Simulation summary

- SiF2I(ads) → SiF2(ads) + I(ads) on CoSi(100) with mixed Co/Si termination: r2SCAN+rVV10//rev-vdW-DF2 (remark: not checked against measurements; the slab's lower magnetic state isn't used) reaction energy with each species adsorbed separately 0.17 eV
- CH2NH(ads) → CHNH(ads) + H(ads) on CoAl(110) with mixed Al/Co termination: rev-vdW-DF2 (remark: not checked against measurements) reaction energy with each species adsorbed separately -0.50 eV
- PF* → F* + P* on Al/Ir-terminated IrAl(110): r2SCAN+rVV10//rev-vdW-DF2 (remark: not checked against measurements; an adsorbate has partly split) reaction energy with each species adsorbed separately 0.07 eV
- elementary step B2* → 2B* on the Ru(10-15) surface: r2SCAN+rVV10//rev-vdW-DF2 (remark: not checked against measurements) reaction energy with each species adsorbed separately -0.92 eV
- SiClI2(ads) → SiI2(ads) + Cl(ads) on Si-terminated TaSi2(10-12): r2SCAN+rVV10//rev-vdW-DF2 (remark: not checked against measurements) reaction energy with each species adsorbed separately -0.31 eV
- the reaction cyclo[C(CH2CH3)(SiI3)CHCHCHCH]* → (EtCp)* + SiI3* on Si-terminated IrSi(011) (axes b < a < c): rev-vdW-DF2 (remark: not checked against measurements) reaction energy with each species adsorbed separately -1.40 eV
- a-Al2O3 (7.2 OH/nm²), reaction [C2H3O2]* + MoF6 → F* + [C2H3O2]MoF5* at a full inhibitor layer of acetic acid (bound by AcOH + OH* → C2H3O2* + H2O; 5.4 per nm²), less one molecule per cell,, 1.11 nm² periodic slab model: HSE06-D3(BJ)//r2SCAN+rVV10 (remark: not checked against measurements; one patch of a glass that a learned potential made; the reference layer relaxed to a lower form; the slab has a lower form) ΔEr for forming the adsorbed products from the non-interacting reactants 0.01 eV
- the reaction CH3CCH* → CH2CCH* + H* on N-terminated ε-TaN(10-11): RPBE//rev-vdW-DF2 (remark: not checked against measurements) reaction energy with each species adsorbed separately -0.74 eV
- a-SiO2 (4.1 OH/nm²), reaction O-H* + WCl5 → O-WCl4* + HCl at a full inhibitor layer of (dimethylamino)trimethylsilane (bound by SiMe3(NMe2) + H* → SiC3H9* + C2H7N; 2.8 per nm²), less one molecule per cell,, 1.45 nm² periodic slab model: optB88-vdW//r2SCAN+rVV10 (remark: not checked against measurements; one patch of a glass that a learned potential made; the slab has a lower form) ΔEr for forming the adsorbed products from the non-interacting reactants -0.57 eV, ΔE, separated reactants → separated products 0.00 eV
- otherwise H-covered Ge(001)-2×1, reaction Cl* + H* → HCl(g) (recombinative desorption) at neighbouring atoms of two dimers in one row (Ge-Cl and Ge-H), 2.56 nm² cell: HSE06-D3(BJ)//r2SCAN+rVV10 with a ωB97M-V cluster correction (remark: not checked against measurements) reaction energy ΔEr to the isolated products 2.46 eV
- CH3NCC(CH2)O* → CH3NC* + CH2CO* on Ni-terminated δ-Ni2Si(100) (lattice parameters b < a < c): RPBE//rev-vdW-DF2 (remark: not checked against measurements) reaction energy with each species adsorbed separately -0.29 eV
- reaction Al(CH3)* → Al* + CH3* on Al-terminated RuAl(100): rev-vdW-DF2 (remark: this method puts whole depositions too far uphill) reaction energy with each species adsorbed separately -0.21 eV
- surface reaction AlFI3* → AlFI2* + I* on the Al-terminated γ-TiAl(110) surface: rev-vdW-DF2 (remark: this method puts whole depositions too far uphill) reaction energy with each species adsorbed separately -0.67 eV
- otherwise bare Si0.5Ge0.5(001)-2×1 surface, biaxially strained by −2.0% to match the in-plane lattice of Si, reaction PH2* → PH* + H* (decomposition of an adsorbed fragment; the group's H moves to a surface Si atom that is two bonds from its site, and its P atom bonds to a surface Ge atom that is two bonds from its site) at the two atoms of one dimer (Si-PH2 and Si-H), 2.36 nm² simulation cell: HSE06-D3(BJ)//r2SCAN+rVV10 (remark: not checked against measurements; a state with two lone dangling bonds may have a lower, spin-polarized form; one random arrangement of the alloy; the reference surface relaxed to a lower form) reaction energy ΔE 0.24 eV
- the reaction SiHOH* → SiOH* + H* on Si-terminated tetragonal MoSi2(112): rev-vdW-DF2 (remark: not checked against measurements; the surface itself rearranges) reaction energy with each species adsorbed separately -0.15 eV
- decomposition of adsorbed CH2NH to adsorbed CH2 and adsorbed NH on the W(110) surface: rev-vdW-DF2 (remark: not checked against measurements) reaction energy with each species adsorbed separately -1.15 eV